Calculated properties

clean (10-10) facet of AlN, ordered monolayer of the carboxylic acid C7H5F9O2 (R-COOH → RCOO* + H*, R = 1H,1H,2H,2H-perfluorohexyl, H* on a surface anion) | rev-vdW-DF2 (remark: not checked against measurements; a small difference, which magnifies errors) | reaction energy per added molecule (on going from 2.16 to 2.59 per nm², negative if favourable): -4.5 eV | reaction energy per added molecule (on going from 2.59 to 3.24 per nm², negative if favourable): -5.3 eV
pristine (110) surface of rutile SnO$_{2}$, ordered monolayer of the carboxylic acid C13H23F3O2 (R-COOH → RCOO* + H*, R = 12,12,12-trifluorododecyl, H* on a surface anion) | r2SCAN+rVV10 on rev-vdW-DF2 geometries (remark: not checked against measurements; sensitive to the slab's thickness; a small difference, which magnifies errors) | reaction energy per added molecule (on going from 2.33 to 3.11 per nm², negative if favourable): -2.8 eV
bare Rh(111), ordered monolayer of the amine C6H7N (R-NH2 → RNH2*, R = phenyl) | r2SCAN+rVV10 on rev-vdW-DF2 geometries (remark: not checked against measurements; a small difference, which magnifies errors; at one density or more, not every molecule is bonded to the surface) | reaction energy per added molecule (on going from 4.02 to 4.60 per nm², negative if favourable): -0.6 eV